compound, symmetry, case, functional, remark, computed smallest direct gap [eV], expt.
Cd2Mg2S3Se, P3m1, -, PBE0, -, 3.617, -
ZrSi5N8, I-4, -, HSE06@PBE, -, 4.788, -
monoclinic nickel diphosphide, -, "biaxial ε∥ = -1.6%, (100) plane", HSEsol, -, 1.394, "unstrained NiP2 (monoclinic, C2/c): band gap = 0.5 eV (polycrystal, thermal gap, extrapolated to 0 K, resistivity versus temperature)"
CaSrTi2O6, P4mm, -, r2SCAN, -, 2.881, -
InGa4AlAs6, P3m1, -, PBEsol, doubtful: the gap is so narrow that the bands may be crossed or inverted, 0.065, -
SnSiO4, Cmmm, "+1.5% biaxial strain parallel to (001), zero out-of-plane strain", PBEsol, -, 1.722, -
Sb2As2Se3Te3, Pm, "ε_[100] = +2.4%, uniaxial", HSE06@PBE, -, 0.656, -
Zr2N2O, I4/mmm, -, GW (G₀W₀@PBEsol), -, 2.976, -
BiOBr (bismuth oxybromide), Pnma, "+2.25% biaxial strain parallel to (001), zero out-of-plane strain", HSEsol, -, 3.758, "unstrained BiOBr (P4/nmm): smallest direct gap = 3.0 eV (293 K, optical absorption)"
Mg3ZnO4, Pm-3m, +1.6% biaxial strain in the (001) plane, SCAN, -, 4.074, -
SnGeO4, Pnc2, "biaxial ε∥ = +3%, (001) plane", revTPSS, -, 0.968, -
ScInN2, P4/mmm, strained +3.38% in shear between [100] and [001], HSE06, -, 1.964, -